WC run on TaTi [P4/nmm], 2 + 2 superlattice finished: density of states within about 0.4 eV of the Fermi level = 1.730 states/eV per atom
PET-OMat-S (machine-learned potential) run on YCoFeGe2 [I-4m2] finished: volume = 16.0 Å³/atom
LAK run on Ru3P2 [P-3m1] finished: calculated band gap = 0.00 eV
HSE06+BSE run on Sc2VPO8 [I-4m2], 1/1 superlattice finished: binding energy of the lowest direct exciton = 0.882 eV, energy of the lowest bright exciton = 3.955 eV, refractive index at 589 nm with excitons = 2.134
PBEsol run on ordered Ta1.5Nb1.5Zn [R-3], 2/2 superlattice finished: calculated band gap = 0.00 eV
BLYP run on delafossite CuScO2 [R-3m] finished: formation energy = -2.59 eV/atom
PBE0 run on 2H-CuGaO2 [P6_3/mmc] finished: calculated band gap = 3.17 eV; vs expt.: CuGaO2 (delafossite): optical gap 3.6 eV (direct absorption edge)
rSCAN run on Ti6AlSn [P-6m2], 1 + 1 superlattice finished: density of states within about 0.4 eV of the Fermi level = 0.984 states/eV per atom
r²SCAN+rVV10 run on CuNiO2 [Pmmm], 3/3 superlattice finished: density of states within about 0.4 eV of the Fermi level = 0.500 states/eV per atom
MACE-MPA-0 (machine-learned potential) run on TiNbFe3Pt3 [Pmm2], 1/1 superlattice finished: bulk modulus = 207 GPa
MACE-MPA-0 (machine-learned potential) run on GaBiAl2O6 [R3], 1/1 superlattice finished: elastic Debye temperature = 520.1 K
r²SCAN+rVV10 run on MoWRhCo [Pmmm], 1/1 superlattice finished: volume = 13.6 Å³/atom
MN12-SX run on PdNiSi [P4/nmm] finished: calculated band gap = 0.00 eV
r2SCAN run on BaSr3In4P4 [I4mm] finished: lattice constant a = 6.236 Å, lattice constant c = 18.61 Å, density = 4.514 g/cm³, mean distance to the nearest neighbour = 2.675 Å, mean distance from P to its nearest neighbour = 2.459 Å
MACE-MPA-0 (machine-learned potential) run on TiNi2SiGe [P4/mmm], 2 + 2 superlattice finished: shear modulus (Hill average) = 72.03 GPa, Young's modulus (Hill average) = 189.9 GPa, Poisson's ratio (Hill average) = 0.319, longitudinal speed of sound in a polycrystal = 6.457 km/s, transverse speed of sound in a polycrystal = 3.332 km/s, elastic Debye temperature = 465.2 K
PBEsol+D3(BJ) run on LaAg2Al2 [I4/mmm] finished: calculated band gap = 0.00 eV